With PET-OMat-S (machine-learned potential), we obtain for the neutral point defect Co<sub>i</sub> in Sc<sub>3</sub>CoAl<sub>5</sub> (space group Amm2, No. 38) (pure-element reservoirs, 36-atom supercell) a formation energy of 0.45 eV. With HSE06, we obtain for ZrAgAl (space group P-6m2, No. 187) (remark: doubtful: it includes the strain energy of another functional's geometry) a formation energy of -0.33 eV/atom.